Computed values

Task: estimate the r²SCAN+D3(BJ) result for monoclinic LiBaGaP$_2$ (C2/m).
Answer: formation energy from the elements -1.0 eV per atom

Q: What does BEEF-vdW give for a 2D slab of monoclinic Hf$_2$ZrSnS$_8$ (C2/m) (number of layers: 1) (remark: doubtful: it includes the strain energy of another functional's geometry)?
A: The formation energy from the elements is -1.3 eV per atom.

Task: estimate the MS2 result for ilmenite ZnSnO$_3$ (remark: doubtful: it includes the strain energy of another functional's geometry).
Answer: formation energy from the elements -1.6 eV per atom

Q: What does DFT (LDA) give for tetragonal Zr$_4$RhGa (I422) (remark: doubtful: it includes the strain energy of another functional's geometry)?
A: The formation energy from the elements is -0.5 eV per atom.